DFT results

Ti<sub>5</sub>MoSe<sub>8</sub> (No. 1), dopants far apart by HSE06 → average DOS within approximately ±0.4 eV of the Fermi level 0.383 states/eV per atom
LaRu2Zn2C (P4/mmm), B substituting for C, 1 in 4 by SOGGA → average DOS within approximately ±0.4 eV of the Fermi level 0.519 states/eV per atom
MgPd<sub>6</sub>Ag<sub>5</sub> (No. 12), neutral V<sub>Pd</sub> (next to 6 Ag, 2 Mg and 4 Pd), calculated in a cell of 36 atoms by HSE06 → average DOS within approximately ±0.4 eV of the Fermi level 0.261 states/eV per atom
Ag<sub>2</sub>TeS (No. 36), neutral H<sub>i</sub>, calculated in a cell of 32 atoms by MVS → average DOS within approximately ±0.4 eV of the Fermi level 0.172 states/eV per atom
HfTa2MoC3 (R3m) by HSE06 → average DOS within approximately ±0.4 eV of the Fermi level 0.170 states/eV per atom
Mg<sub>2</sub>VIn<sub>3</sub>S<sub>8</sub> (No. 166), neutral Mg<sub>i</sub>, calculated in a cell of 28 atoms by r2SCAN → average DOS within approximately ±0.4 eV of the Fermi level 0.177 states/eV per atom, spin polarization ratio near the Fermi energy 90.95 %, net spin magnetisation per cell 5.955 μB, maximum site-projected spin moment 2.437 μB
TiCuAl (No. 107), Ag<sub>Cu</sub>, substituted fraction x = 1/9 by MS-PBEl → average DOS within approximately ±0.4 eV of the Fermi level 0.657 states/eV per atom
Pd<sub>2</sub>AuAgSn<sub>4</sub> (No. 10) by HISS → average DOS within approximately ±0.4 eV of the Fermi level 0.285 states/eV per atom
AlB3P2As2 (P3m1) by PBEsol → average DOS within approximately ±0.4 eV of the Fermi level 0.201 states/eV per atom
1T'-TaTe2 (C2/m), La substituting for Ta (site 1 of 2), 1 in 9 by rVV10 → average DOS within approximately ±0.4 eV of the Fermi level 0.536 states/eV per atom
Sc<sub>9</sub>ZrIn<sub>2</sub> (No. 123), Hf<sub>Sc</sub> (site 2 of 4), 11.1% Hf-doped by revTPSS → average DOS within approximately ±0.4 eV of the Fermi level 1.298 states/eV per atom
La<sub>5</sub>Zn<sub>3</sub> (No. 123), neutral Zn<sub>i</sub>, calculated in a cell of 32 atoms by HSE06 → average DOS within approximately ±0.4 eV of the Fermi level 0.790 states/eV per atom